Calculated properties

rhombohedral La2RhSe in R-3m, #166, chlorine-on-selenium substitution (Cl_Se), 1 out of 7 / N12 / electronic density of states near the Fermi level (within about 0.4 eV): 0.594 states/eV per atom